DFT results

| compound | space group | theory | result |
|---|---|---|---|
| MgPt4Cu3 | Pmma | DFT (r2SCAN) | resistivity–mean free path product along the worst axis 14.7 ×10⁻¹⁶ Ω m² |
| ScZrZn6 | P-6m2 | DFT (r2SCAN) | resistivity–mean free path product along the worst axis 20.7 ×10⁻¹⁶ Ω m² |
| SrCa2Pd2Pt7 | R-3m | DFT (r2SCAN) | resistivity–mean free path product along the worst axis 58.1 ×10⁻¹⁶ Ω m² |
| Au2AgAl | Imm2 | DFT (r2SCAN) | resistivity–mean free path product along the worst axis 17.1 ×10⁻¹⁶ Ω m² |
| SrPd2P2 | P4/mmm | DFT (r2SCAN) | resistivity–mean free path product along the worst axis 18.9 ×10⁻¹⁶ Ω m² |
| Ca3Ni3Al | Cmcm | DFT (r2SCAN) | resistivity–mean free path product along the worst axis 36.5 ×10⁻¹⁶ Ω m² |
| Sc2Mg3Ga3 | Pm | DFT (r2SCAN) | resistivity–mean free path product along the worst axis 23.6 ×10⁻¹⁶ Ω m² |
| Cs3CrCl7 | P2_1/c | r2SCAN+U+rVV10 | resistivity–mean free path product along the worst axis 523 ×10⁻¹⁶ Ω m²; current spin polarisation P 99 % |
| YZrRh2 | P4/mmm | DFT (r2SCAN) | resistivity–mean free path product along the worst axis 11.9 ×10⁻¹⁶ Ω m² |
| Sr6MgIn5 | Immm | DFT (r2SCAN) | resistivity–mean free path product along the worst axis 25.8 ×10⁻¹⁶ Ω m²; current spin polarisation P 7 % |
| Bi2Sn2Te5 | P-3m1 | r2SCAN+rVV10 | resistivity–mean free path product along the worst axis 987 ×10⁻¹⁶ Ω m² |
| FeNiPt4 | Cmmm | DFT (r2SCAN) | resistivity–mean free path product along the worst axis 12.2 ×10⁻¹⁶ Ω m²; current spin polarisation P 43 % |
| Y6SnTe2Se3 | C2/m | r2SCAN+rVV10 | resistivity–mean free path product along the worst axis 29.3 ×10⁻¹⁶ Ω m² |
| Sr3PdP4 | Immm | DFT (r2SCAN) | resistivity–mean free path product along the worst axis 233 ×10⁻¹⁶ Ω m² |
| ThSi2 | P6/mmm | DFT (r2SCAN) | resistivity–mean free path product along the worst axis 18.4 ×10⁻¹⁶ Ω m² |
| SrPd2AsP | I4mm | DFT (r2SCAN) | resistivity–mean free path product along the worst axis 16.9 ×10⁻¹⁶ Ω m² |
| Ba2SnGeSe5 | Cmc2_1 | r2SCAN+rVV10 | resistivity–mean free path product along the worst axis 135 ×10⁻¹⁶ Ω m² |
| Mn2PuSe4 | Cmcm | DFT (r2SCAN) | resistivity–mean free path product along the worst axis 59.0 ×10⁻¹⁶ Ω m²; current spin polarisation P 100 % |
| Hf4CoAuP2 | Pm | DFT (r2SCAN) | resistivity–mean free path product along the worst axis 90.2 ×10⁻¹⁶ Ω m² |
| CaCo2Si2 | I4/mmm | DFT (r2SCAN) | resistivity–mean free path product along the worst axis 18.8 ×10⁻¹⁶ Ω m² |
| Zr3Fe2Si4 | C2/m | DFT (r2SCAN) | resistivity–mean free path product along the worst axis 37.0 ×10⁻¹⁶ Ω m² |
| Mg3Au4Ga | P4/mmm | DFT (r2SCAN) | resistivity–mean free path product along the worst axis 11.9 ×10⁻¹⁶ Ω m² |
| La2Pt2Cu | C2/m | DFT (r2SCAN) | resistivity–mean free path product along the worst axis 30.6 ×10⁻¹⁶ Ω m² |
| HoPdZn | P-62m | DFT (r2SCAN) | resistivity–mean free path product along the worst axis 20.4 ×10⁻¹⁶ Ω m² |
| La5Zn3 | I4/mcm | DFT (r2SCAN) | resistivity–mean free path product along the worst axis 31.0 ×10⁻¹⁶ Ω m²; current spin polarisation P 12 % |
| Sc6IrAs2 | P-62m | DFT (r2SCAN) | resistivity–mean free path product along the worst axis 66.1 ×10⁻¹⁶ Ω m²; current spin polarisation P 39 % |
| Mg8Sn2Si | C2/m | DFT (r2SCAN) | resistivity–mean free path product along the worst axis 31.6 ×10⁻¹⁶ Ω m² |
| Li4Nd3Ge4 | Immm | DFT (r2SCAN) | resistivity–mean free path product along the worst axis 55.7 ×10⁻¹⁶ Ω m² |
| USiAsO | Pmmn | DFT (r2SCAN) | resistivity–mean free path product along the worst axis 983 ×10⁻¹⁶ Ω m² |
| Ni14RhCu | Amm2 | DFT (r2SCAN) | resistivity–mean free path product along the worst axis 10.2 ×10⁻¹⁶ Ω m²; current spin polarisation P 56 % |
| NiCu6Au5 | Cmmm | DFT (r2SCAN) | resistivity–mean free path product along the worst axis 11.9 ×10⁻¹⁶ Ω m² |
| PtSbTe | Pmn2_1 | r2SCAN+rVV10 | resistivity–mean free path product along the worst axis 17.6 ×10⁻¹⁶ Ω m² |